## Y3Pd8Ag (space group R3m)
DFT-r2SCAN results
volume-normalized absorption cross section of a small nanosphere in water (400–700 nm): 16 μm²/μm³
volume-normalized absorption cross section of a small nanosphere in water (700–1350 nm): 5.8 μm²/μm³

## La4NiGa (space group C2/c)
DFT-r2SCAN results
La 5d PDOS at E_F (states/eV/La atom): 0.81
La 4f PDOS at E_F (states/eV/La atom): 0.090
Ni 3d PDOS at E_F (states/eV/Ni atom): 0.29
Ga 4s PDOS at E_F (states/eV/Ga atom): 0.035
Ga 4p PDOS at E_F (states/eV/Ga atom): 0.45

## AgFe2S3 (space group P2_1/c)
r2SCAN+SOC results
MAE per unit volume: 1.01 MJ/m³
magnetic anisotropy ΔE: 0.39 meV per magnetic atom

## CuNpO2(TeO3)2 (space group P-1)
r2SCAN+rVV10 results
m_dh*: 2.6 m_e
effective density of states for holes at T = 300 K: 1e+20 per cm³
spacing between the uppermost valence band and the next one of like spin: 0.07 eV

## TaV14W (space group Cmmm)
DFT-r2SCAN results
worst-axis ρ_0λ: 10.5 ×10⁻¹⁶ Ω m²

## Sc5S2 (space group C2/c)
DFT-r2SCAN results
principal EFG component V_zz at the S site: 2.38 ×10²¹ V/m²
S quadrupolar asymmetry parameter η_Q: 0.56
magnitude of e²qQ/h at the S site: 4.00 MHz
highest S NQR frequency: 2.10 MHz

## Zr3NiAl2N (space group Fd-3m)
DFT-r2SCAN results
reflectivity (450 nm): 39 %
reflectivity (550 nm): 54 %
reflectivity (633 nm): 50 %
reflectivity (650 nm): 49 %

## Li3Pa3ZrSe8 (space group R-3m)
DFT-HSE06 results
theoretical band gap: 0.14 eV

## FeIrAl2 (space group P4/mmm)
DFT-r2SCAN results
interband imaginary permittivity ε″ at 3 eV: 11
interband imaginary permittivity ε″ at 5 eV: 9.4

## Fr2SiB4O9 (space group C2)
DFT-r2SCAN results
splitting of the top two valence bands: 0.40 eV

## Pt2AuTe3 (space group P-3m1)
DFT-r2SCAN results
plasma energy ħω_p: 2.91 eV
r.m.s. Fermi speed: 4.40 ×10⁵ m/s
bulk resistivity × electron mean free path: 29.5 ×10⁻¹⁶ Ω m²
minimum unscreened plasma frequency: 2.56 eV
maximum plasma energy ħω_p: 3.08 eV
resistivity scaling figure of merit ρλ for the best axis: 27.3 ×10⁻¹⁶ Ω m²

## Ti3Pt4Zn2 (space group C2/m)
DFT-r2SCAN results
unscreened Drude plasma energy: 2.98 eV
minimum principal-axis bare plasma energy ħω_p,min: 2.56 eV
first (lowest) plasmon energy: 13.28 eV
solar absorptance of an opaque sample: 45 %
VLT (10 nm film): 26 %
spectral extent of optical hyperbolicity: 0.00 eV

## O3-potassium chromium disulfide
DFT-r2SCAN results
principal EFG component V_zz at the K site: -3.38 ×10²¹ V/m²
K quadrupolar asymmetry parameter η_Q: 0.00
magnitude of e²qQ/h at the K site: 4.93 MHz
highest K NQR frequency: 2.47 MHz
principal EFG component V_zz at the Cr site: 1.04 ×10²¹ V/m²
Cr quadrupolar asymmetry parameter η_Q: 0.00

## Hg3O2F2 (space group P21/c)
DFT-r2SCAN results
hull distance: 30 meV/atom
atomization energy per atom: 2.17 eV atom⁻¹
crystallographic density D_x: 9.81 g/cm3
E_form (SOC): -0.900 eV atom⁻¹

## LiBiInO4 (space group Imma)
DFT-r2SCAN results
volume per atom: 14.3 Å^3/atom

## Li4GeO4 (space group Cmcm)
GW (G0W0@r2SCAN) results
theoretical min. direct gap: 7.69 eV
VBM quasiparticle weight Z: 0.79
quasiparticle weight at the conduction band minimum: 0.85
theoretical E_g (with SOC): 7.69 eV
theoretical minimum direct band gap with spin-orbit coupling: 7.69 eV